First-principles data

PBE0-D3(BJ) predicts that gaseous Zn(acac)2(NH2Me) (acac: acetylacetonato) has a shortest centre–ligand Zn–O bond length of 1.968 Å, a r_max(Zn–O), central atom to ligand of 2.067 Å, a coordination bond length Zn-N, central atom to ligand of 2.109 Å, an intrinsic atomic orbital charge on the central Zn of 1.52 e and a central-atom Zn charge from Bader charge analysis of 1.38 e.

r²SCAN gives ZnO (P63mc) (wurtzite structure, in tension along [10-10], other stresses relaxed) a shortest interatomic distance d(Zn–O) at the highest stress for pairs that were neighbours before straining of 2.01 Å and a largest separation of initially neighbouring zinc and oxygen atoms at the highest stress reached of 2.03 Å.

PBE0-D3(BJ) predicts that gaseous Zn(mmp)2 (mmp: 1-methoxy-2-methyl-2-propoxo) has a shortest centre–ligand Zn–O bond length of 1.820 Å, a r_max(Zn–O), central atom to ligand of 2.237 Å, an intrinsic atomic orbital charge on the central Zn of 1.45 e and a central-atom Zn charge from Bader charge analysis of 1.30 e.

ωB97X-D3(BJ) predicts that gaseous Zn(OH)(hfac)⁺ (doublet, cation of: (hexafluoroacetylacetonato)(hydroxo)zinc) has a shortest center-to-ligand Zn-O distance of 1.754 Å, a longest Zn–O distance from the central atom to a ligand of 2.059 Å, a min ∠O-Zn-O of 86 ° and a maximum O-Zn-O angle of 147 °.

ωB97X-D3(BJ) gives gaseous Zn(OH)(hfac)⁻ (doublet, anion of: (hexafluoroacetylacetonato)(hydroxo)zinc) a shortest center-to-ligand Zn-O distance of 1.839 Å, a longest Zn–O distance from the central atom to a ligand of 1.921 Å, a min ∠O-Zn-O of 102 ° and a maximum O-Zn-O angle of 131 °.

PBE0-D3(BJ) gives gaseous [Zn(OMe)2]2 a shortest centre–ligand Zn–O bond length of 1.784 Å, a r_max(Zn–O), central atom to ligand of 1.932 Å, an intrinsic atomic orbital charge on the central Zn of 1.48 e, a central-atom Zn charge from Bader charge analysis of 1.30 e and a M···M distance (M = central atom) of 2.908 Å.

ωB97X-D3(BJ) gives gaseous Zn(OiPr)2⁺ (doublet, cation of: diisopropoxozinc) a shortest center-to-ligand Zn-O distance of 1.743 Å, a longest Zn–O distance from the central atom to a ligand of 1.889 Å and an O–Zn–O interatomic angle of 172 °.

PBE0-D3(BJ) predicts that gaseous Zn(acac)2(OH2) (acac: acetylacetonato) has a shortest centre–ligand Zn–O bond length of 1.928 Å, a r_max(Zn–O), central atom to ligand of 3.646 Å, an intrinsic atomic orbital charge on the central Zn of 1.53 e and a central-atom Zn charge from Bader charge analysis of 1.39 e.

PBE0-D3(BJ) predicts that gaseous [Zn(OiPr)2]2 has a shortest centre–ligand Zn–O bond length of 1.794 Å, a r_max(Zn–O), central atom to ligand of 1.936 Å, an intrinsic atomic orbital charge on the central Zn of 1.46 e, a central-atom Zn charge from Bader charge analysis of 1.28 e and a M···M distance (M = central atom) of 2.894 Å.

ωB97X-D3(BJ) predicts that gaseous Zn(OH)2⁻ (doublet, anion of: dihydroxozinc) has a shortest center-to-ligand Zn-O distance of 1.902 Å, a longest Zn–O distance from the central atom to a ligand of 1.910 Å and an O–Zn–O interatomic angle of 120 °.